crystal; system; functional; remark; ΔBE(In 3d) relative to the In mean in the defect-free film [eV]
InGaZnO4 with an amorphous structure; "In atom (neighbours O at 2.06, 2.09, 2.11, 2.17 and 2.18 Å; nearest metal Ga at 2.91 Å; 2.55 Å from the defect) at interstitial H (charge +1; as a hydroxyl; nearest metals In at 2.6 Å, In at 2.6 Å, In at 2.8 Å, Ga at 3.3 Å and In at 3.3 Å)"; HSE06 ΔSCF on r²SCAN geometries; "not checked against measurements; a learned potential made the glass; without the cell's charged background, about 0.2 eV higher per unit of positive charge"; 0.11
In2O3 with an amorphous structure; "In atom (neighbours O at 2.02, 2.08, 2.12, 2.20 and 2.24 Å; nearest metal In at 3.22 Å; 2.21 Å from the defect) at an O vacancy (charge +2; the missing O was bonded to 3 In; nearest metals In at 2.2 Å, In at 2.4 Å, In at 2.6 Å, In at 3.2 Å and In at 3.6 Å)"; r²SCAN ΔSCF; "not checked against measurements; a learned potential made the glass; without the cell's charged background, about 0.2 eV higher per unit of positive charge"; 0.17
amorphous indium gallium oxide with an atomic In:Ga ratio of 1:1; "In atom (neighbours O at 2.06, 2.07, 2.10, 2.10 and 2.42 Å; nearest metal Ga at 3.02 Å; 3.28 Å from the defect) at interstitial H (charge +1; as a hydroxyl; nearest metals In at 2.7 Å, In at 2.7 Å, In at 2.7 Å, Ga at 3.0 Å and In at 3.3 Å)"; LAK ΔSCF on r²SCAN geometries; "not checked against measurements; a learned potential made the glass; without the cell's charged background, about 0.2 eV higher per unit of positive charge"; 0.23
amorphous indium gallium oxide with an atomic In:Ga ratio of 3:1; "In atom (with a share of the trapped electrons; neighbours O at 2.14, 2.18, 2.23 and 2.35 Å; nearest metal Ga at 2.70 Å; 3.79 Å from the defect) at an O vacancy holding one H (charge -1; as H on metal; the missing O was bonded to 1 In and 2 Ga; nearest metals Ga at 1.8 Å, In at 2.0 Å, Ga at 2.7 Å, Ga at 3.0 Å and Ga at 3.5 Å)"; HSE06 ΔSCF on r²SCAN geometries; "not checked against measurements; a learned potential made the glass; it may ionize in a larger cell; metals trap two of the electrons, and in HSE06 such forms are almost never as stable as charge +1; without the cell's charged background, about 0.2 eV higher per unit of positive charge"; -0.60
amorphous indium zinc oxide with an atomic In:Zn ratio of 1:1; "In atom (neighbours O at 2.14, 2.17, 2.25, 2.32 and 2.41 Å; H at 1.81 Å; nearest metal Zn at 3.06 Å; 1.81 Å from the defect) at an O vacancy holding two H (charge 0; as two H on metals; the missing O was bonded to 4 In; nearest metals In at 2.1 Å, In at 2.2 Å, In at 2.2 Å, In at 2.3 Å and Zn at 3.5 Å)"; r²SCAN ΔSCF; "not checked against measurements; a learned potential made the glass"; -0.09
In-Ga-Zn oxide (amorphous, 5:1:3 metal atomic ratio); "In atom (neighbours O at 2.05, 2.10, 2.10, 2.15 and 2.17 Å; nearest metal Ga at 3.00 Å), pristine, quenched model 3"; r²SCAN ΔSCF; "not checked against measurements; a learned potential made the glass"; -0.16
In-Ga-Zn oxide (amorphous, 2:1:1 metal atomic ratio); "In atom (neighbours O at 2.17, 2.20, 2.21, 2.28 and 2.32 Å; H at 1.79 Å; nearest metal Zn at 2.93 Å; 1.79 Å from the defect) at interstitial H (charge -1; as H on metal; nearest metals In at 1.8 Å, Zn at 2.0 Å, In at 2.8 Å, In at 2.9 Å and Ga at 2.9 Å)"; LAK ΔSCF on r²SCAN geometries; "not checked against measurements; a learned potential made the glass; usually not the lowest form at this charge; without the cell's charged background, about 0.2 eV higher per unit of positive charge"; -0.10